{"formula": "clean C54 TiSi2(001) versus amorphous SiO2 with 4.1 OH groups per nm²", "case": "initial uptake of bis(cyclopentadienyl)ruthenium with no inhibitor, precursor at 10 Pa", "xc": "transition-state theory on r²SCAN+rVV10 (no better than guessing on published processes)", "remark": "this method missed its lab check on sticking probabilities; first steps on ideal surfaces, not a film's selectivity; one patch of a glass that a learned potential made; the slab has a lower form; this approach missed its lab check on selectivity; uptake on TiSi2(001) may be too high", "log10 of the uptake rate on TiSi2(001) over that on SiO2 (150 °C)": 18.2, "log10 of the uptake rate on TiSi2(001) over that on SiO2 (250 °C)": 14.6, "log10 of the uptake rate on TiSi2(001) over that on SiO2 (350 °C)": 12.2}